{"compound": "monoclinic CsPuIrO6 (cesium plutonium iridium oxide)", "space_group": "C2/m, monoclinic", "method": "r2SCAN+U", "intraband plasma frequency [eV]": 1.84, "vF,rms [×10⁵ m/s]": 4.24, "product of electrical resistivity ρ and carrier mean free path λ [×10⁻¹⁶ Ω m²]": 63.4, "smallest principal plasma frequency [eV]": 0.93, "max. plasma freq. [eV]": 2.74, "ρλ product along the best axis [×10⁻¹⁶ Ω m²]": 28.3}
{"compound": "orthorhombic LaRuCu intermetallic", "space_group": "Imma, orthorhombic", "method": "r2SCAN", "intraband plasma frequency [eV]": 3.88, "vF,rms [×10⁵ m/s]": 3.90, "product of electrical resistivity ρ and carrier mean free path λ [×10⁻¹⁶ Ω m²]": 13.4, "smallest principal plasma frequency [eV]": 2.88, "max. plasma freq. [eV]": 5.04, "ρλ product along the best axis [×10⁻¹⁶ Ω m²]": 8.43}